Simulation summary

Compound & Space group & System & Theory & Remark & Result \\
\hline
GaBP2 & Pmc2_1, #26 & - & DFT-PBEsol & - & theoretical gap between filled and empty levels 0.099 eV \\
CsCaMnCl6 & C2, #5 & - & PBE0-1/3 & - & theoretical gap between filled and empty levels 3.508 eV; largest spin moment on one atom 3.908 μB \\
hexagonal WO3 & P6/mmm & Ag substituting for W, 16.7% Ag & DD-RSH-CAM & doubtful: a hybrid seldom loses a moment, so this one has probably kept a false state from its start & theoretical gap between filled and empty levels 0.000 eV; net spin moment of the cell 0.000 μB; largest spin moment on one atom 0.000 μB \\
CdS & Cm & In substituting for Cd (site 6 of 6), 1 in 18 & hybrid DFT (HSE06) & - & theoretical gap between filled and empty levels 0.000 eV \\
ordered In0.2Ga0.2Al0.6N & Cm, #8 & neutral vacant Al site (site 2 of 3), periodic cell with 30 atoms & DSH & - & theoretical gap between filled and empty levels 1.319 eV; net spin moment of the cell 3 μB; largest spin moment on one atom 0.626 μB \\
ordered In0.875Ga0.125Sb & Pmm2, #25 & neutral Ga on the Sb site (site 2 of 6), periodic cell with 32 atoms & hybrid DFT (HSE06) & - & theoretical gap between filled and empty levels 0.000 eV \\
W2VReS8 & Pmm2, #25 & neutral vanadium on the W site (site 1 of 2), periodic cell with 24 atoms & DFT (LDA) & - & theoretical gap between filled and empty levels 0.000 eV \\
baddeleyite-type TaNO & - & Pt incorporated on the Ta sublattice, 1/8 substitution & N12 & - & theoretical gap between filled and empty levels 0.533 eV \\
HfPt2S3Se3 & P3m1, #156 & P incorporated on the S sublattice (site 1 of 3), 1/12 substitution & OFR2 & doubtful: the moment doesn't fit the electron count, so bands are partly filled on this k-mesh & theoretical gap between filled and empty levels 0.000 eV \\
galena (PbS) & Fm-3m & Bi substituting for Pb, 1 in 16 & DFT (LDA) & - & theoretical gap between filled and empty levels 0.000 eV \\
KVS2O8 & R-3 & neutral O vacancy (4-fold site), 36-atom cell & PBEsol0 & - & theoretical gap between filled and empty levels 3.918 eV; net spin moment of the cell 6 μB; largest spin moment on one atom 1.642 μB \\
PbSnSe2 & P2/m, #10 & S incorporated on the Se sublattice (site 4 of 4), 1/16 substitution & DFT (LDA) & - & theoretical gap between filled and empty levels 0.016 eV \\
L12 Pd3Sn & Pm-3m & Sc substituting for Pd, 1 in 24 & hybrid DFT (HSE06) & - & theoretical gap between filled and empty levels 0.000 eV \\
ordered In0.75Ga0.25Se0.5S0.5 & P3m1, #156 & Te incorporated on the S sublattice (site 4 of 4), 1/12 substitution & rVV10 & - & theoretical gap between filled and empty levels 0.170 eV \\
In2Ga2PSb3 & Amm2 & neutral P-on-Ga antisite (next to 4 Sb), 32-atom cell & SCAN & - & theoretical gap between filled and empty levels 0.000 eV \\
Mo3GaSe3 & P63/m & - & r²SCAN+rVV10 & - & theoretical gap between filled and empty levels 0.000 eV \\
ordered Hf0.75Zr0.25S0.5Se1.5 & P3m1, #156 & P incorporated on the S sublattice (site 1 of 2), 1/8 substitution & HSE06+D3(BJ) & - & theoretical gap between filled and empty levels 0.000 eV \\
Zr2Br5Cl & Amm2 & neutral Zr vacancy, 32-atom cell & DFT (r2SCAN) & - & theoretical gap between filled and empty levels 0.000 eV \\
PbSe3 & Pnma, #62 & P incorporated on the Se sublattice (2-fold site), 1/24 substitution & optPBE-vdW & - & theoretical gap between filled and empty levels 0.000 eV \\
Cs2BaSn2S4 & C2/m, #12 & neutral vacant S site (6-fold site), periodic cell with 27 atoms & rev-vdW-DF2 & - & theoretical gap between filled and empty levels 0.632 eV \\
Cd2HgZn3S6 & P3m1, #156 & Cu incorporated on the Zn sublattice (site 1 of 3), 1/12 substitution & DD-RSH-CAM & - & theoretical gap between filled and empty levels 0.000 eV \\
GaAlAsSb & R3m & neutral Sb-on-Al antisite (next to 3 As and 1 Sb), 32-atom cell & hybrid DFT (HSE06) & - & theoretical gap between filled and empty levels 0.000 eV \\
BiSb5Se2Te7 & P3m1, #156 & - & rev-vdW-DF2 & - & theoretical gap between filled and empty levels 0.183 eV \\
ordered In0.4Ga0.6As0.8Sb0.2 & F222, #22 & Zn incorporated on the In sublattice, 1/6 substitution & BEEF-vdW & - & theoretical gap between filled and empty levels 0.000 eV \\